Calculated properties

Crystal	Symmetry	Case	Method	Remark	Result	experiment
GeSi2	Cm	uniaxial [100] strain of -1%	DFT (PBEsol)	-	longest Ge bond length in the first coordination shell 2.452 Å; mean strain normal to the load axis 0.235 %	-
In3SbSeTe5	Cm	-	r2SCAN+D3(BJ)	doubtful	average DOS within approximately ±0.2 eV of the Fermi level 0.158 states/eV per atom	-
ordered WS0.5Se1.5	P3m1	uniaxial [1-100] strain of -0.75%	rVV10	-	energy difference ΔE with respect to the unstrained lattice 0.749 meV atom⁻¹; σ (uniaxial, tension positive) -1.376 GPa	-
CsPbBr3	I4/mcm	-	DFT (PBEsol)	-	E_f -1.42 eV atom⁻¹	-
Pd3Zn	R-3m	-	DFT-LDA	-	crystallographic density D_x 11.51 g/cc; mean nearest-neighbour (NN) spacing 2.602 Å; a-axis lattice constant 2.747 Å; unit-cell parameter c 25.48 Å; mean distance between the palladium site and the 12 closest atoms 2.715 Å	-
Mg7S5Se2	I-4m2	-	DFT (PBEsol)	-	K_0 53 GPa	-
HfZr2Se6	I4/mmm	-	SCAN	doubtful	average DOS within approximately ±0.2 eV of the Fermi level 0.239 states/eV per atom	-
V2Co3Cu3	C2/m	uniaxial [001] strain of -4.5%	DFT (PBE)	-	theoretical E_gap 0.00 eV	-
TiAg	P4/nmm	-	DFT (PBE)	-	theoretical E_gap 0.00 eV	-
Ge5Si6C5	Cm	under an applied pressure of 8 GPa	DFT-LDA	-	a-axis lattice constant 14.72 Å; unit-cell edge length b 3.271 Å; unit-cell parameter c 11.17 Å; crystallographic density D_x 4.612 g/cc; mean nearest-neighbour (NN) spacing 1.930 Å; minimum distance from C to its nearest neighbors 1.830 Å	-
ordered PbZr0.5Ti0.5O3	Pmm2	-2.25% equibiaxial strain in (100), other strain components zero	DFT (PBE)	-	mean nearest-neighbour (NN) spacing 2.053 Å; minimum distance from Pb to its nearest neighbors 2.398 Å; longest Pb bond length in the first coordination shell 2.629 Å	-
beta-MgPd3	Pm-3m	-	r2SCAN+rVV10	-	theoretical E_gap 0.00 eV	-
wurtzite LiF	P63mc	+2% biaxial strain in the (11-20) plane, other dimensions held	DFT (PBEsol)	-	lowest Γ-point phonon frequency excluding acoustic modes (imaginary reported as negative) 140.4 cm-1; relative permittivity ε_r (electronic contribution, averaged over directions) 1.890	unstrained LiF (Fm-3m): electronic permittivity = 1.9 (from n squared)
Nb2S5	I4/mmm	-	DFT (PBE)	-	lowest Γ-point phonon frequency excluding acoustic modes (imaginary reported as negative) -51.46 cm-1	-
Al3P2Sb	P3m1	-	PET-MAD-S 1.6 (machine-learned potential)	-	stiffness matrix element C44 33.70 GPa; Voigt-Reuss-Hill Poisson ratio ν_VRH 0.271; empirically predicted hardness H_V 5.519 GPa; polycrystalline longitudinal sound velocity 6.077 km s⁻¹; transverse sound velocity v_t of the polycrystalline aggregate 3.407 km s⁻¹; θ_D from the mean sound velocity 395.5 K	-
MgCo6Ge6	P6/mmm	+3% equibiaxial strain in (0001), other strain components zero	DFT (PBEsol)	-	mean nearest-neighbour (NN) spacing 2.437 Å; minimum distance from Ge to its nearest neighbors 2.414 Å; longest Ge bond length in the first coordination shell 2.656 Å	-